Computed values

At the PBEsol level, Li₂CsSb (space group Pmmn) (remark: doubtful) shows a static permittivity of 12.
According to r2SCAN, Al₂STeSe (space group Cc) has a static permittivity of 8.
At the r2SCAN level, Al₄SrS₇ (space group C2/c) (-2% [010] uniaxial strain) shows a static permittivity of 9.
At the r2SCAN level, LaNaSeS (space group C2/m) shows a static permittivity of 14.
According to PBEsol, Cd₂PbRb₂Se₄ (space group C2/m) (+1% [010] uniaxial strain) has a static permittivity of 21.
According to PBEsol, Ca₂BaPSb (space group P4mm) has a static permittivity of 14.
According to r2SCAN, In₂AlLaO₆ (space group R3̄) has a static permittivity of 14.
According to PBEsol, TaAlF6 (space group Fm-3m) has a static permittivity of 32.
At the PBEsol level, CdCN₂ (space group R3̄m) ([112̄0], [11̄00] shear strain component = +3.6%) shows a static permittivity of 12.
In the lab, unstrained GeO2 (phase not stated) shows a static permittivity of 7.44 (in the basal plane, 298 K, infrared). At the r2SCAN level, α-PbO2-type GeO₂ (-0.75% (001) biaxial strain) shows a static permittivity of 13.
According to PBEsol, MgMoN2 (space group P63/mmc) (+3% biaxial strain in the (10-10) plane) has a static permittivity of 17.
According to PBEsol, ZnCdMg₄O₆ (space group P3̄m1) has a static permittivity of 14.
According to r2SCAN, AcLi₂BSe₃S (space group Cm) has a static permittivity of 11.
At the r2SCAN level, In₂RbCsCl₆ (space group Cm) shows a static permittivity of 5.
According to PBEsol, ScCuOS (space group P4/nmm) has a static permittivity of 40.
At the PBEsol level, In2GaAlP4 (space group Cm) (-1.2% biaxial strain in the (100) plane) (remark: doubtful) shows a static permittivity of 13.
According to r2SCAN, RhMgAgH₆ (space group F4̄3m) (lattice parameters set to NaMgRhH₆ values) has a static permittivity of 21.
According to PBEsol, ZnMgS₂ (space group Pna2₁) (+1% (001) biaxial strain, out-of-plane dimension fixed) has a static permittivity of 8.
According to PBEsol, LuLaSe₃ (space group Pnma) has a static permittivity of 21.
At the r2SCAN level, Cd₃Mg₂S₄Se (space group Imm2) (+1.5% (001) biaxial strain) shows a static permittivity of 8.
According to r2SCAN, B₂PAs (space group Pmc2₁) (remark: doubtful) has a static permittivity of 9.
Measurements on unstrained InYO3 (hexagonal, P63cm) find a static permittivity of 10 (298 K, impedance analysis). According to r2SCAN, InYO₃ (space group Pna2₁) (lattice parameters set to BiInO₃ values) has a static permittivity of 23.
At the r2SCAN level, AuBa₂P (space group Fm3̄m) (-1.5% (111) biaxial strain) shows a static permittivity of 32.
According to r2SCAN, TlNaCs₂F₆ (space group Fm3̄m) has a static permittivity of 7.